{"formula": "SnSrS2", "sg": "P21/m", "case": "(100) slab, 4.2 Å thick", "xc": "HSE06", "calculated band gap Eg [eV]": 2.7}
{"formula": "Mn3Ge", "sg": "Pm-3m", "case": "(311) slab, 5.4 Å thick", "experiment": "bulk Mn3Ge (phase not stated): band gap = 0 eV (a metal, no gap)", "xc": "HSE06", "calculated band gap Eg [eV]": 0.0}
{"formula": "Zn3Rh4Mg", "sg": "R-3m", "xc": "r2SCAN", "calculated band gap Eg [eV]": 0.0}
{"formula": "Cr2W", "case": "film, in (10-10) orientation,, slab thickness of about 8 Å", "xc": "HISS", "calculated band gap Eg [eV]": 0.0}